Simulation summary

Q: What does rev-vdW-DF2 give for cyclo[C(C(C)(CH3))CHCHC(CH)CHCH]_ad → cyclo[C(C(C)(CH3))CHCHC(C)CHCH]_ad + H_ad on the (10-11) surface of Ru (remark: not checked against measurements)?
A: The reaction energy with each species adsorbed separately is -0.20 eV.

Task: estimate the optB88-vdW//r2SCAN+rVV10 result for the reaction Hf(NEtMe)4 → C12H31HfN4* + H* (by C-H scission; Hf(NEtMe)4 = tetrakis(ethylmethylamido)hafnium) at a full inhibitor layer of ethanol (bound by EtOH → C2H5O* + ½ H2; 4.7 per nm²) on bare Cu(111) (1.48 nm² cell) (remark: not checked against measurements; the inhibitors move aside, over an unknown barrier).
Answer: E(adsorbed products) − E(separated reactants) 0.37 eV

Task: estimate the rev-vdW-DF2//r2SCAN+rVV10 result for the etch step (*N)2SiF2 + HF(g) → (*N)SiF3 + *NH (HF breaking the Si-N back bond; once the site has reacted with 1 HF) on amorphous Si3N4 terminated with 4.3 F atoms and 4.3 NH groups per nm² (Si site with initial bond lengths Si-F 1.58, 1.58 Å and Si-N 1.72, 1.74 Å, breaking the 1.72 Å bond, 1.16 nm² cell) (remark: not checked against measurements; its edge-sharing tetrahedra may be unusually reactive; one patch of a glass that a learned potential made; one site of one small amorphous model; the surface is metastable, as it has a lower form).
Answer: reaction energy from separated reactants to product -0.90 eV

Q: What does r2SCAN+rVV10 give for the etch step *WO2 + *F → WO2F(g) (the W is an adatom, and takes F from the terrace) on (110) surface of tungsten carrying 8.0 F per nm² on the terrace (1.13 nm² slab cell) (remark: not checked against measurements)?
A: The reaction energy excluding product desorption is 0.00 eV and the ΔE_rxn with the product adsorbed in its lowest-energy form found is -0.29 eV.